Relaxed structures from a DFT study of the reaction O-H* + Ta(NMe2)5 → O-Ta(NMe2)4* + HNMe2 (first ligand exchange) on hydroxylated monoclinic ZrO2(-111), with 4.5 bridging OH per nm²

They can include metastable forms, forms that only their symmetry keeps from distorting, and reference structures, such as a clean host or a free molecule. Many lattices were held, and may come from another functional. Learned potentials proposed many of the starting structures, and made any amorphous part.

A slab (8 C, 35 H, 4 N, 78 O, 1 Ta and 36 Zr atoms), relaxed in r2SCAN+rVV10 with the first 45 atoms held:
162
Lattice="11.9703 0 0 -4.9808 11.1149 0 0 0 30" pbc="T T F"
H 0.136 2.003 6.001
H 6.455 5.707 6.001
H 0.808 9.414 6
H 7.439 2.711 6.131
H 1.79 6.416 6.131
H -3.862 10.115 6.135
O -0.314 2.757 6.399
O 6.005 6.461 6.4
O 0.357 10.167 6.4
O 7.946 3.331 6.665
O 2.297 7.037 6.664
O -3.355 10.739 6.665
O 10.665 0.424 7.316
O 5.014 4.129 7.315
O -0.636 7.834 7.316
O 4.149 0.677 7.63
O 8.146 0.699 7.563
Zr 9.684 2.355 7.648
O -1.501 4.382 7.631
O 2.496 4.404 7.561
Zr 4.033 6.059 7.648
O -3.155 8.109 7.562
O 4.819 8.087 7.63
Zr -1.617 9.764 7.648
Zr 3.741 2.632 8.046
Zr -1.91 6.337 8.046
Zr 4.411 10.042 8.046
Zr 6.226 0.108 8.101
Zr 0.575 3.813 8.1
Zr 6.894 7.518 8.101
O 1.751 2.014 8.175
O 8.07 5.719 8.178
O 2.42 9.424 8.178
Zr 0.501 0.4 8.405
Zr 6.821 4.106 8.405
Zr 1.17 7.811 8.405
O 5.89 2.14 8.743
O 0.24 5.845 8.743
O 6.559 9.55 8.743
O -0.659 2.231 9.026
O 5.661 5.936 9.027
O 0.01 9.641 9.027
O 8.57 3.07 9.241
O 2.919 6.775 9.241
O -2.731 10.48 9.241
O 3.796 3.009 9.996
O -1.845 6.735 9.992
O 4.465 10.432 9.981
O 6.682 0.197 10.308
O 1.037 3.899 10.328
O 7.352 7.598 10.309
O 0.245 0.322 10.545
O 0.913 7.719 10.543
O 6.564 4.022 10.551
Zr 5.555 2.028 10.848
Zr 6.232 9.442 10.846
Zr -0.096 5.74 10.86
O 4.243 0.461 11.026
O -1.407 4.177 11.005
O 4.918 7.869 11.024
Zr 0.401 9.74 11.13
Zr -0.282 2.34 11.174
Zr 6.044 6.047 11.172
Zr 8.617 3.566 11.259
Zr 2.976 7.248 11.26
Zr -2.689 10.955 11.281
O 9.741 1.739 11.419
O 4.089 5.42 11.419
O -1.539 9.144 11.448
Zr 8.431 0.162 11.58
Zr 2.772 3.855 11.601
Zr -2.873 7.58 11.591
O 1.786 1.861 11.906
O 8.105 5.602 11.886
O 2.458 9.276 11.867
O 7.303 1.994 12.11
O 1.651 5.695 12.126
O -4 9.396 12.071
O 5.19 10.307 12.424
O 4.54 2.87 12.463
O -1.104 6.608 12.468
O 0.505 10.296 13.144
O -0.208 2.873 13.184
O 6.083 6.495 13.202
O 8.982 3.683 13.382
O 3.348 7.357 13.403
O -2.339 11.045 13.473
O 8.098 0.044 13.695
O 2.449 3.743 13.716
O -3.174 7.502 13.717
Zr 1.523 1.775 14.046
Zr 7.836 5.497 14.028
Zr 2.237 9.174 14.011
O 0.245 0.187 14.212
O 0.921 7.622 14.242
Zr 7.795 2.105 14.309
O 6.589 3.88 14.283
Zr 2.101 5.79 14.336
Zr 4.598 3.255 14.406
Zr -1.066 7.036 14.419
Zr -3.597 9.485 14.4
Zr 5.239 10.674 14.38
O 9.84 1.558 14.724
O 6.399 8.862 14.673
Zr -0.553 10.967 14.673
Zr -1.341 3.58 14.764
O 4.177 5.204 14.831
Zr 4.973 7.248 14.796
O 5.87 1.495 14.865
O 0.181 5.245 14.879
O -1.466 9.065 14.922
O 3.333 1.696 15.144
O -2.32 5.479 15.079
O 3.961 9.168 15.146
O 6.75 6.297 15.738
O 1.107 9.982 15.746
O 0.381 2.597 15.751
O 8.69 3.152 16.032
O 2.959 6.84 16.038
H 1.635 10.627 16.23
H 0.896 3.172 16.327
H 11.488 0.259 16.394
H 8.234 3.904 16.431
H 2.501 7.598 16.424
O -3.578 9.914 16.399
H 7.173 6.81 16.453
H -0.786 7.404 16.882
H 4.857 10.796 16.941
H -2.517 6.911 16.971
C 10.806 0.144 17.241
H 5.358 8.331 17.55
H 10.547 1.164 17.563
C -1.655 7.235 17.559
H 5.421 6.573 17.873
H -1.354 6.376 18.187
C 5.715 7.564 18.245
H 0.094 8.992 18.21
Ta -3.768 9.382 18.187
N -1.929 8.425 18.319
N 6.471 10.496 18.273
N 7.168 7.647 18.411
H 7.45 5.558 18.65
H 1.427 1.17 19.001
C -0.705 8.862 18.96
C 7.623 6.501 19.193
H 5.19 7.717 19.199
H 8.684 6.583 19.423
H 4.687 10.227 19.376
H -0.851 9.816 19.466
C 5.714 10.605 19.505
H -0.337 8.126 19.696
H 10.607 0.537 19.836
N -3.204 10.39 19.829
C 1.759 0.717 19.939
H 7.069 6.431 20.142
H 2.758 1.114 20.177
H 6.185 10.031 20.308
H 1.077 1.051 20.739
H -2.814 8.666 20.964
C -2.86 9.753 21.081
H -1.883 10.087 21.465
H -3.608 9.984 21.858
